Simulation summary

hydroxylated (1̄11) surface of monoclinic HfO₂ with 2.3 terminal and 2.3 bridging OH groups per nm², surface O atom (bonded to 2 Hf, and to Al of the adsorbate; 0.7 Å below the adsorbate-free surface's top heavy atom) beside the adsorbed product of the step O-H* + O-AlMe(OiPr)* → (O)2Al(OiPr)* + CH4 (earlier: AlMe2(OiPr) monomer binds at O-H and loses Me as CH4), θ = 0.76 nm⁻² / r2SCAN ΔSCF on r2SCAN+rVV10 geometries (remark: its lab check passed, but had no case like this; the product may have lower forms) / EB(O 1s) (adsorbate-free surface E_vac = 0, calibrated to one experimental line) 535.11 eV / O 1s binding energy shift relative to the substrate peak -0.10 eV / initial-state O 1s chemical shift referenced to the substrate signal -0.59 eV / core-hole screening contribution to the O 1s BE shift relative to the substrate signal 0.49 eV
reaction Rh(CH2CHCH2)(CO)2* → Rh(CH2CHCH2)(CO)* + CO* on Si-terminated MnP-type RhSi(011) (axes b < a < c) precovered with 20.2 Rh per nm², surface cell area 1.58 nm² / harmonic transition-state theory on optB88-vdW//rev-vdW-DF2 (remark: the same calculation in rev-vdW-DF2 missed its lab check on clean surfaces' barriers; an adsorbed state may be short-lived; it may split as it lands; the surface itself rearranges; may be too fast, as any rise to the separated fragments isn't counted) / log10(kf/s⁻¹) at 200 °C 12.5 / log10(kf/s⁻¹) at 300 °C 12.7 / log10(kf/s⁻¹) at 400 °C 12.9
GaN (gallium nitride), missing nitrogen atom paired with substitutional tin on the gallium site (V_N–Sn_Ga), charge +1, spin 1/2, about C1 symmetry, nucleus: Ga with 3 N at 1.92 to 1.96 Å, with the most spin / PBEsol on HSE06 geometries / ⁶⁹Ga quadrupole coupling constant 43.1 MHz / spin-up minus spin-down electron count in the atom's Voronoi cell 0.160 electrons
α-cristobalite SiO2(101) with 4.9 single silanols per nm², reaction O-TaCl3(OH)* + H2O → O-TaCl2(OH)2* + HCl (co-reactant's ligand exchange; following O-H* + TaCl5 → O-TaCl4* + HCl and then O-TaCl4* + H2O → O-TaCl3(OH)* + HCl; the grafted Ta is bonded to one O and one OH of the surface), 1.63 nm² cell / r2SCAN+rVV10 (remark: this method missed its lab check on barriers; no saddle was found) / E(TS) − E(adsorbed reactants) 1.21 eV / overall energy barrier including desorption (largest rise from any state to a subsequent one) 1.21 eV
bare anatase TiO2(101), reaction SiH3(NiPr2) → SiH3* + NiPr2* (dissociative adsorption), 1.16 nm² cell / r2SCAN+rVV10 (remark: so low a frequency is only rough) / transition-state ν_imag (lower bound) 71 cm^-1
near-interface V_O–F defect in the Al₂O₃/GaN(0001) stack, interface 2 between GaN (N face, (0001̄)) and amorphous Al₂O₃, 1.1 Å into the Al₂O₃ / DFT (r2SCAN) (remark: one site in one model; the defect moves or rebonds away from this site; not checked against measurements) / passivation reaction energy relative to F₂ molecules, with the Fermi level at GaN midgap (negative if exothermic) -5.90 eV / ΔE_pass for HF → 1/2 H₂ passivation (exothermic < 0), EF at midgap of GaN -3.08 eV
CH₃CH₂I* → CH₂CH₂I* + H* on Ru(0001) precovered with 5.9 Cl/nm², surface cell area 1.02 nm² / harmonic transition-state theory on optB88-vdW//rev-vdW-DF2 (remark: the same calculation in rev-vdW-DF2 missed its lab check on clean surfaces' barriers; the barrier may be too high, as the path starts above the reactants' lowest state; any barrier to entering the layer is left out) / decadic logarithm of the reactive sticking coefficient at 300 °C in the absence of blocking by the layer -3.6
the reaction Hf(N(CH3)2)2Cp(NH)* → Hf(N(CH3)2)2(Cp)* + NH* on Hf/N-terminated HfN(100) / RPBE//rev-vdW-DF2 (remark: the barrier may be far too high, as the path may not begin at the reactant's lowest pose; only an estimate, as no saddle converged) / Ea from the adsorbed reactant 1.77 eV
Si(100)-(2×1), with one H on each dimer atom, etch step Cl2(g) → Cl (held as an anion, near the surface but with no covalent bond to it) + Cl (on its neighbour Si), with the surface's Si-Si parted (the first reaction of Cl2 near the Si-Si back bond of (*Si)2(*SiH)SiCl), 1.18 nm² cell / r2SCAN+rVV10 (remark: not checked against measurements; a structure isn't fully relaxed) / adsorption energy before reaction (negative if bound) -0.26 eV / reaction energy relative to the separated reactants -0.49 eV
c-boron nitride, silver in an interstitial position (Agᵢ) / DFT (r2SCAN) (remark: the guest may have taken a host atom's site) / closest silver–nitrogen distance, charge state +1 1.93 Å / closest silver–nitrogen distance, charge state -1 1.92 Å
Nb₄N₃ (I4/mmm, no. 139), V_N–O complex, lowest-energy N site, O coordinated to 6 Nb / r2SCAN+rVV10 on rescaled r2SCAN geometries (remark: not checked against measurements; the lowest interstitial has a host atom off its site, which may take a high barrier to reach; in the undisturbed crystal it would dissolve less, bind to vacancies more strongly and perhaps move faster) / interstitial O–vacancy binding energy without zero-point correction (positive = attractive) 1.15 eV / O–vacancy binding energy (relative to interstitial O, positive for attraction, with r2SCAN ZPE correction) 1.15 eV
HfSiO₄ (hafnium silicate) (I4₁/amd, no. 141), substitutional yttrium on the hafnium site paired with substitutional aluminum on the silicon site (Y_Hf–Al_Si), charge -1, spin 1/2, about Cs symmetry, nucleus: Hf with 8 O at 2.09 to 2.26 Å, 2.26 Å from the atom with the most spin / PBEsol on HSE06 geometries / spin-up minus spin-down electron count in the atom's Voronoi cell -0.009 electrons